{"formula": "eta-carbide W3Mn3C", "case": "C_i^× defect, calculated in a cell of 28 atoms", "xc": "DFT-PBEsol", "D(E) averaged from about 0.4 eV below to about 0.4 eV above EF [states/eV per atom]": 0.871, "total spin magnetic moment of the cell [μB]": 0.000, "maximum site-projected spin moment [μB]": 0.002}
{"formula": "Ge3SSeTe", "sg": "Cm", "case": "(010) surface, 8.0 Å film", "xc": "DFT-PBE", "surface energy γ [J/m^2]": 0.19}
{"formula": "WHfS2Se2", "sg": "No. 156", "xc": "rev-vdW-DF2", "a [Å]": 3.403, "lattice constant c [Å]": 12.62}
{"formula": "RuPtGeSi", "sg": "No. 4", "case": "V_Ru^× defect, 32-site supercell, all Δμ = 0 relative to the elemental phases", "xc": "LAK", "remark": "doubtful: it includes the strain energy of another functional's geometry", "formation energy E_f [eV]": 1.11}
{"formula": "Sn3GeTe2S2Se4", "case": "free-standing 2D crystal", "xc": "HSEsol", "calculated band gap [eV]": 0.00}
{"formula": "MgZn3O4", "sg": "No. 38", "case": "Al_Zn defect (site 2 of 2), 1-in-12 replacement", "xc": "DFT-PBE", "a [Å]": 3.289, "unit-cell edge length b [Å]": 7.959, "lattice constant c [Å]": 7.867, "average distance from the dopant site to its 4 nearest neighbors [Å]": 1.813, "relative change in volume per atom [%]": -0.210}
{"formula": "Cu4InGa3O8", "sg": "No. 12", "case": "V_Ga^× defect (site 1 of 2), calculated in a cell of 32 atoms", "xc": "DFT (LDA)", "maximum site-projected spin moment [μB]": 0.212}
{"formula": "WMoTe4", "sg": "No. 187", "case": "Cu_i^× defect, 24-site supercell, all Δμ = 0 relative to the elemental phases", "xc": "optB88-vdW", "remark": "doubtful: it includes the strain energy of another functional's geometry", "formation energy E_f [eV]": 1.99}
{"formula": "NaTl-type LiZn", "sg": "Fd-3m", "case": "(111) surface, 17.8 Å film", "xc": "revPBE", "remark": "doubtful: it includes the strain energy of another functional's geometry", "surface energy γ [J/m^2]": 0.80}
{"formula": "NiAg3 (111) surface", "sg": "No. 221", "case": "9.0 Å thick", "xc": "DFT-r2SCAN", "vacuum work function [eV]": 4.57}
{"formula": "Ta3NbC4", "sg": "No. 123", "xc": "DFT-PBE", "lowest Γ-point phonon frequency excluding acoustic modes (imaginary reported as negative) [cm⁻¹]": 115.2}
{"formula": "Fe6AlInC2", "sg": "No. 225", "xc": "DFT-r2SCAN", "remark": "doubtful", "bulk elastic modulus [GPa]": 168}
{"formula": "Ti2Ni2PtSi", "sg": "No. 11", "xc": "PET-OMat-S (machine-learned potential)", "elastic-constant Debye temperature TD [K]": 325.3}
{"formula": "monoclinic lanthanum orthotantalate", "case": "V_O^× defect (site 1 of 4), 24-site supercell, all Δμ = 0 relative to the elemental phases", "xc": "DFT-r2SCAN", "formation energy E_f [eV]": 6.53}
{"formula": "ScCoSn", "sg": "No. 69", "case": "Ni_Co defect, Ni doping level: 12.5%", "xc": "revPBE", "D(E) averaged from about 0.4 eV below to about 0.4 eV above EF [states/eV per atom]": 0.957, "spin polarization near the Fermi level [%]": 10.72, "total spin magnetic moment of the cell [μB]": 1.483, "maximum site-projected spin moment [μB]": 0.172}
{"formula": "LaRhGe3 (100) surface", "sg": "No. 107", "case": "4.5 Å thick", "xc": "DFT-r2SCAN", "D(E) averaged from about 0.2 eV below to about 0.2 eV above EF [states/eV per atom]": 0.715}